DFT results

* CH3CH2O* on Ru(0001) bearing 3.1 pre-adsorbed N,N′-dimethylacetamidinate (Me-amd) ligands per nm², 1.59 nm² cell, Me-amd: N,N'-dimethylacetamidinate: optB88-vdW//rev-vdW-DF2 (remark: the same calculation in rev-vdW-DF2 missed its lab check on clean surfaces; the clean surface's cell may differ in width) change in adsorption energy from the clean surface (positive if weaker) 0.76 eV
* HCOOH adsorbate on Mo(110) precovered with acetylacetonate (acac) at an areal density of 2.3 nm⁻², 1.75 nm² cell, acac: acetylacetonate: RPBE//rev-vdW-DF2 (remark: the same calculation in rev-vdW-DF2 missed its lab check on clean surfaces; the layer has a lower arrangement that the search missed; the clean surface's cell may differ in width) change in adsorption energy from the clean surface (positive if weaker) 0.81 eV